Crystal  Case  Theory  Remark  Result
monoclinic HfO$_2$($\bar{1}$11) hydroxylated with 2.3 nm⁻² terminal OH and 2.3 nm⁻² bridging OH  recoil ejection of Hf from the surface, kick along the outward normal to the Hf atom, which has 6 Hf-O bonds to the surface and lies 2.28 Å below the highest atom, 1.31 nm² cell at 0 K  RPBE on r2SCAN geometries  not checked against measurements  neutral Hf removal energy at frozen geometry 22.16 eV
F/Si(100) at a coverage of 5.1 nm⁻² (substrate initially bare with p(2×2) buckled dimers)  recoil ejection of SiF from the surface, kick along the outward normal to the group SiF as a whole, which has 3 Si-Si bonds to the surface and whose Si lies 1.51 Å below the highest atom, 1.18 nm² cell at 0 K  r2SCAN+rVV10 on r2SCAN geometries  the same calculation in r2SCAN missed its lab check on differences between elements' cohesive energies  unrelaxed removal energy of neutral SiF (all atoms fixed) 6.32 eV
initially clean Cu(111) with 1.5 O atoms added per nm²  recoil ejection of O from the surface, kick along the outward normal to the O atom, which has 3 O-Cu bonds to the surface and is outermost, 0.66 nm² cell at 0 K  PBEsol on r2SCAN geometries  the same calculation in r2SCAN missed its lab check on differences between elements' cohesive energies  neutral O removal energy at frozen geometry 5.28 eV
hydroxylated α-cristobalite SiO$_2$(101) (4.9 OH/nm², as single silanols) with 1.2 HCl/nm² added  recoil ejection of H2O from the surface, kick along the outward normal to the group H2O as a whole, which has 1 O-Si bond to the surface and whose O lies 1.40 Å below the highest atom, 1.63 nm² cell at 0 K  HSE06 on r2SCAN geometries  not checked against measurements  unrelaxed removal energy of neutral H$_2$O (all atoms fixed) 6.30 eV
initially bare amorphous InGaZnO$_4$, then with 6.0 HCl per nm² added  recoil ejection of Cl from the surface, kick along the outward normal to the Cl atom, which has 1 Cl-Zn bond to the surface and lies 0.59 Å below the highest atom, 1.16 nm² cell at 0 K  HSE06 on r2SCAN geometries  not checked against measurements; a learned potential made the glass  neutral Cl removal energy at frozen geometry 4.75 eV
initially clean Al(111) with 1.2 Cl atoms added per nm²  recoil ejection of AlCl from the surface, kick along the outward normal to the group fragment of 1 Al and 1 Cl as a whole, which has 6 Al-Al bonds to the surface and whose Al lies 2.18 Å below the highest atom, 0.83 nm² cell at 0 K  PBEsol on r2SCAN geometries  the same calculation in r2SCAN missed its lab check on differences between elements' cohesive energies  frozen-atom removal energy (to take neutral fragment of 1 Al and 1 Cl far away with every atom frozen) 2.56 eV
Mo(110), with half a layer of O in threefold hollows (2×1), then modified (added Cl: 3.6 per nm²)  recoil ejection of Cl from the surface, kick along the outward normal to the Cl atom, which has 3 Cl-Mo bonds to the surface and is outermost, 1.12 nm² cell at 0 K  r2SCAN+rVV10 on r2SCAN geometries  the same calculation in r2SCAN missed its lab check on differences between elements' cohesive energies  neutral Cl removal energy at frozen geometry 4.28 eV
β-Si3N4(0001) with 6.0 NH2 and 6.0 NH per nm², then modified (NH2 replaced by F: 0.7 per nm²)  recoil ejection of SiF from the surface, kick along the outward normal to the group SiF as a whole, which has 3 Si-N bonds to the surface and whose Si lies 2.32 Å below the highest atom, 1.50 nm² cell at 0 K  r2SCAN meta-GGA  not checked against measurements  unrelaxed removal energy of neutral SiF (all atoms fixed) 13.16 eV